Calculations on Pmn21 Cu2ZnSiS4(010) on I4/mmm Ca4P2O(110) with r2SCAN+rVV10 with HSE06 band edges yield a valence offset (film less substrate) of -1.62 eV and a conduction offset (film less substrate) of -0.958 eV. With r2SCAN+rVV10 with HSE06 band edges, we obtain for P212121 BaGeO3(001) on Fm-3m BaS(100) a valence offset (film less substrate) of -2.57 eV and a conduction offset (film less substrate) of -0.125 eV. With r2SCAN+rVV10 with HSE06 band edges, we obtain for the hexagonal CaIn2P2(10-10)/cubic GaAs(110) interface a valence offset (film less substrate) of 1.48 eV and a conduction offset (film less substrate) of 1.32 eV. Calculations on I4mm Pb2ZrTiO6(110) [perovskite (100)] on P3121 Te(10-10) with r2SCAN+rVV10 with HSE06 band edges yield a valence offset (film less substrate) of -1.30 eV.